Simulation summary

r²SCAN ΔSCF gives gold substituting for titanium (AuTi) in rutile TiO$_2$ (space group P4$_2$/mnm) (charge -3, atom: Ti with 6 O at 1.82 to 2.01 Å, 3.6 Å from the defect) (remark: such values missed their lab check, which had only other elements) an initial-state term of ΔE$_B$(Ti 2p) (defective minus perfect crystal) of -0.43 eV.